DFT (r2SCAN) predicts that an In atom (bonded to 4 O; to 5 O without the defect; 2.32 Å from the defect) at an O vacancy (charge +2; the missing O was bonded to 1 In, 1 Ga and 1 Zn; nearest metals In at 2.3 Å, Zn at 2.4 Å, Ga at 2.7 Å, Zn at 2.9 Å and Zn at 3.5 Å) in amorphous InGaZnO4 of low density (4.75 g/cm³) (remark: such values missed their lab check, which had only other elements; a learned potential made the glass; includes a lasting rearrangement of the glass) has a ¹¹⁵In quadrupole coupling C_Q (eQV_zz/h) of 610 MHz and an electric field gradient asymmetry parameter of 0.21.